First-principles data

According to revPBE+D3(BJ), a free-standing 2D crystal of AlBP2 has a mean in-plane Young's modulus of the sheet of 82.74 N/m.
According to PET-MAD-S 1.6 (machine-learned potential), a free-standing 2D crystal of ZnAl2P2I2 has a mean in-plane Young's modulus of the sheet of 29.80 N/m.